HSE predicts that the (101) surface of BaLa2MnS5 [I4/mcm] (S-terminated, with BaMn beneath, from the bulk band edges) has an electron affinity (EA) of 2.64 eV.

r²SCAN gives the (120) surface of wurtz-stannite Cu2CdSiSe4 (CuSe-terminated, with CdSe and Se beneath, from the bulk band edges) an electron affinity (EA) of 4.06 eV.